At the DFT-r2SCAN level, ReWNb3 (Cmcm, no. 63) shows a dNN(Nb–Re) of 2.76 Å and a dNN(Nb–W) of 2.76 Å. According to r²SCAN+U, CaW2O9P2 (Pnma, no. 62) has a calcium electric field gradient (Vzz) of -1.32 ×10²¹ V/m², a η of the EFG at Ca of 0.65, an abs(CQ) for Ca of 1.30 MHz and a highest Ca NQR frequency of 0.267 MHz. At the DFT-r2SCAN level, Ta2TiIn2S6 (C2/m, no. 12) shows a Fermi-level density of states g(EF) in the presence of SOC of 0.34 per eV per atom. At the DFT-r2SCAN level, Pd2Hf2Mg (P4/mbm, no. 127) shows a ħω_p of 3.44 eV, a square root of the mean-square Fermi velocity of 3.86 ×10⁵ m/s, a product of resistivity and mean free path of 17.2 ×10⁻¹⁶ Ω m², a minimum plasma frequency of 2.86 eV, an ωp,max of 4.37 eV and an electrical resistivity times electron mean free path (ρ·λ) for transport along the best axis of 10.9 ×10⁻¹⁶ Ω m². At the r²SCAN+rVV10 level, h-boron nitride shows a conduction-band effective mass of 0.63 mₑ. According to DFT-r2SCAN, Sn2Pt2BaLi (P-3m1, no. 164) has a number of electrons in occupied 5p states per Ba atom of 6.0, a barycentre of the filled part of the Ba 5p band referenced to the Fermi energy of -13.70 eV, a number of electrons in occupied 5d states per Pt atom of 9.2, a barycentre of the filled part of the Pt 5d band referenced to the Fermi energy of -3.20 eV, a number of electrons in occupied 5s states per Sn atom of 1.5 and a barycentre of the filled part of the Sn 5s band referenced to the Fermi energy of -7.59 eV. According to r²SCAN+rVV10 shifted to the HSE06 gap, C7H13N3O3 (P-1, no. 2) has a n∞ of 1.62, an electronic part of the relative permittivity (εel) of 2.62, an index of refraction n for 589 nm light of 1.63, a birefringence in the long-wavelength limit of 0.088, a birefringence (λ = 589 nm) of 0.094 and an Abbe's number of 56. At the r²SCAN+U level, MgMnSi2O6 (Pbca) shows a formation energy per atom of -2.94 eV atom⁻¹. According to DFT-r2SCAN, PdNi3TiHf2As4 (Pm, no. 6) has a Fermi-level density of states g(EF) in the presence of SOC of 0.12 per eV per atom. At the r²SCAN with spin–orbit coupling level, C5H6N2 (P212121, no. 19) shows a spin-splitting energy ΔE (VB) of 0.00 meV and a CB spin splitting of 0.00 meV. According to DFT-r2SCAN, MgAg2Sn (P4/mmm) has a number of electrons in occupied 4d states per Ag atom of 9.8, a barycentre of the filled part of the Ag 4d band referenced to the Fermi energy of -5.40 eV, a number of electrons in occupied 5s states per Sn atom of 1.7, a barycentre of the filled part of the Sn 5s band referenced to the Fermi energy of -7.14 eV, a number of electrons in occupied 5p states per Sn atom of 3.2 and a barycentre of the filled part of the Sn 5p band referenced to the Fermi energy of -3.26 eV. According to DFT-r2SCAN, Sc6BiS3 (P21/m, no. 11) has a mean Bader charge on bismuth atoms of -1.66 e, a mean Bader charge on scandium atoms of 1.17 e and a mean Bader charge on sulfur atoms of -1.79 e. At the DFT-r2SCAN level, NbSc (P21/m, no. 11) shows a number of electrons in occupied 3d states per Sc atom of 1.8, a barycentre of the filled part of the Sc 3d band referenced to the Fermi energy of -1.40 eV, a number of electrons in occupied 4d states per Nb atom of 4.4 and a barycentre of the filled part of the Nb 4d band referenced to the Fermi energy of -1.62 eV. At the DFT-r2SCAN level, NaReO2F2 (Cmcm) shows a net magnetization of 0.00 μ_B/atom. According to DFT-HSE06, PuLi2Cs3Br9 (P-3m1, no. 164) has a theoretical smallest valence-to-conduction band separation at the same k-point of 1.41 eV. At the DFT-r2SCAN level, Au5Ag6Mg (C2/m, no. 12) shows a mean Bader charge on magnesium atoms of 1.62 e, a mean Bader charge on silver atoms of 0.04 e and a mean Bader charge on gold atoms of -0.37 e.